Computed values

| Crystal | Symmetry | Case | Method | Remark | Result |
|---|---|---|---|---|---|
| Cu | Fm-3m | Ru-H pair (Ru on Cu's site and interstitial H), 108-site supercell | RPBE on rescaled r2SCAN geometries | not checked against measurements | binding energy E$_{b}$ in the most energetically favorable arrangement identified (positive values indicate attraction) 0.349 eV |
| one Sc atom on a free-standing 1H-WS$_{2}$ monolayer with a top-bottom S vacancy pair at the closest possible separation | - | - | RPBE on r2SCAN+rVV10 geometries | the same calculation in r2SCAN+rVV10 missed its lab check | binding energy at the most stable site, relative to the free atom (positive = bound) 3.59 eV; penetration transition-state energy vs. free atom 1.84 eV; energy relative to an adatom on the pristine sheet at its deepest site -2.41 eV; ΔE$_{TS}$ for passing through the sheet (ref. adatom on pristine sheet) 3.03 eV |